Calculated properties

| compound | space group | system | functional | remark | solution energy of Re relative to bulk Re and bulk Si [eV] |
|---|---|---|---|---|---|
| ZrSi2 | Cmcm | Re on Si's site, the lowest of the inequivalent sites | RPBE on r²SCAN geometries | not checked against measurements | 2.14 |